* orthorhombic tantalum aluminum germanide TaAlGe in Fdd2, No. 43: r²SCAN shear modulus 101 GPa, Young's modulus 251 GPa
* Pm-3m RuAl(100) on Fm-3m PbSe(100), fit 2: r²SCAN+rVV10 with HSE06 band edges (remark: this method failed a lab check: a barrier's change between two metals on one substrate) hole barrier 0.388 eV
* cubic Cu(111)/rhombohedral ScCl₃(0001) stack: r²SCAN+rVV10 with HSE06 band edges (remark: this method failed a lab check: a barrier's change between two metals on one substrate) electron barrier 1.00 eV, hole barrier 4.15 eV
* tetragonal copper beryllium gallium sulfide CuBe₂GaS₄ in I4̄2m, No. 121: r²SCAN shear modulus 52 GPa, Young's modulus 131 GPa